Simulation summary

Calculations on the gas-phase dissociation Sn(dmae)2 → Sn(dmae) + dmae (dmae: 2-dimethylaminoethoxo) with B2GP-PLYP-D3(BJ)//ωB97X-D3(BJ) (remark: not checked against measurements) yield an energy required to break the bond at T = 0 K of 4.18 eV. With r2SCAN-D4//ωB97X-D3(BJ), we obtain for the gas-phase dissociation YCl3(NMe3) → YCl2(NMe3) + Cl (remark: not checked against measurements) an energy required to break the bond at T = 0 K of 5.70 eV. Calculations on the gas-phase dissociation Pt(OH)(acac) → Pt(acac) + OH (acac: acetylacetonato) with B2GP-PLYP-D3(BJ)//ωB97X-D3(BJ) (remark: not checked against measurements) yield an energy required to break the bond at T = 0 K of 3.61 eV. Calculations on the gas-phase dissociation SbH(iPr)2 → Sb(iPr)2 + H with r2SCAN-D4//ωB97X-D3(BJ) (remark: not checked against measurements) yield an energy required to break the bond at T = 0 K of 2.76 eV. Calculations on the gas-phase dissociation InMe2(dmp) → InMe(dmp) + CH3 (dmp: 3-dimethylaminopropyl) with CCSD(T)//ωB97X-D3(BJ) (remark: not checked against measurements) yield an energy required to break the bond at T = 0 K of 2.83 eV. Calculations on the gas-phase dissociation MnCp(C2Me2)(CO) → MnCp(C2Me2) + CO (C2Me2: 2-butyne) with ωB97M-V//ωB97X-D3(BJ) (remark: not checked against measurements; a ground state's spin is unsure) yield an energy required to break the bond at T = 0 K of 0.25 eV. With r2SCAN-D4//ωB97X-D3(BJ), we obtain for the gas-phase dissociation Co(tBu-dad)2 → Co(tBu-dad) + tBu-dad (tBu-dad: 1,4-di-tert-butyl-1,4-diazabutadiene) (remark: not checked against measurements; a ground state's spin is unsure) an energy required to break the bond at T = 0 K of 3.60 eV. Calculations on the gas-phase dissociation LaCl3(py) → LaCl2(py) + Cl (py: pyridine) with r2SCAN-D4//ωB97X-D3(BJ) (remark: not checked against measurements) yield an energy required to break the bond at T = 0 K of 4.99 eV. With ωB97M-V//ωB97X-D3(BJ), we obtain for the gas-phase dissociation Sc(OH)(OEt)2 → Sc(OH)(OEt) + OEt (remark: not checked against measurements; a structure keeps a stray imaginary mode) an energy required to break the bond at T = 0 K of 4.83 eV. With B2GP-PLYP-D3(BJ)//ωB97X-D3(BJ), we obtain for the gas-phase dissociation Fe(C6H6)(C4H6) → Fe(C4H6) + C6H6 (ligand: butadiene) (remark: not checked against measurements; the double hybrid and the other functionals disagree) an energy required to break the bond at T = 0 K of 3.38 eV. With B2GP-PLYP-D3(BJ)//ωB97X-D3(BJ), we obtain for the gas-phase dissociation Ru(acac)2(cod) → Ru(acac)2 + cod (acac: acetylacetonato, cod: 1,5-cyclooctadiene) (remark: not checked against measurements) an energy required to break the bond at T = 0 K of 2.56 eV. Calculations on the gas-phase dissociation Cu(hfac)2 → Cu(hfac) + hfac (hfac: hexafluoroacetylacetonato) with r2SCAN-D4//ωB97X-D3(BJ) (remark: not checked against measurements) yield an energy required to break the bond at T = 0 K of 3.65 eV. Calculations on the gas-phase dissociation Cu(nacnac)(SMe2) → Cu(SMe2) + nacnac (nacnac: N,N'-dimethyl-2,4-pentanediiminato) with ωB97M-V//ωB97X-D3(BJ) (remark: not checked against measurements) yield an energy required to break the bond at T = 0 K of 3.96 eV. Calculations on the gas-phase dissociation MgCp(SMe) → Mg(SMe) + Cp with CCSD(T)//ωB97X-D3(BJ) (remark: not checked against measurements) yield an energy required to break the bond at T = 0 K of 3.66 eV. With B2GP-PLYP-D3(BJ)//ωB97X-D3(BJ), we obtain for the gas-phase dissociation YH(tBu)2 → YH(tBu) + tBu (remark: not checked against measurements) an energy required to break the bond at T = 0 K of 2.51 eV. Calculations on the gas-phase dissociation La(NH2)(OEt)2 → La(OEt)2 + NH2 with ωB97M-V//ωB97X-D3(BJ) (remark: not checked against measurements) yield an energy required to break the bond at T = 0 K of 3.94 eV. With B2GP-PLYP-D3(BJ)//ωB97X-D3(BJ), we obtain for the gas-phase dissociation GeMe3(dmp) → GeMe2(dmp) + CH3 (dmp: 3-dimethylaminopropyl) (remark: not checked against measurements) an energy required to break the bond at T = 0 K of 3.33 eV. With PBE0-D3(BJ)//ωB97X-D3(BJ), we obtain for the gas-phase dissociation ScCl3(py) → ScCl3 + pyridine (py: pyridine) (remark: not checked against measurements) an energy required to break the bond at T = 0 K of 1.72 eV. With B2GP-PLYP-D3(BJ)//ωB97X-D3(BJ), we obtain for the gas-phase dissociation PtCl2(PMe3) → PtCl2 + PMe3 (remark: not checked against measurements) an energy required to break the bond at T = 0 K of 3.40 eV. With PBE0-D3(BJ)//ωB97X-D3(BJ), we obtain for the gas-phase dissociation V(SMe)4 → V(SMe)3 + SMe (remark: not checked against measurements) an energy required to break the bond at T = 0 K of 2.59 eV. With CCSD(T)//ωB97X-D3(BJ), we obtain for the gas-phase dissociation AsMe2(tBu) → AsMe2 + tBu (remark: not checked against measurements) an energy required to break the bond at T = 0 K of 2.53 eV. With PBE0-D3(BJ)//ωB97X-D3(BJ), we obtain for the gas-phase dissociation BBr3(NHMe2) → BBr3 + HNMe2 (remark: not checked against measurements) an energy required to break the bond at T = 0 K of 1.47 eV. With CCSD(T)//ωB97X-D3(BJ), we obtain for the gas-phase dissociation CoCl2(OMe2) → CoCl(OMe2) + Cl (remark: not checked against measurements) an energy required to break the bond at T = 0 K of 3.82 eV. With ωB97M-V//ωB97X-D3(BJ), we obtain for the gas-phase dissociation ZrCl3(hmds) → ZrCl3 + hmds (hmds: bis(trimethylsilyl)amido) (remark: not checked against measurements) an energy required to break the bond at T = 0 K of 4.63 eV.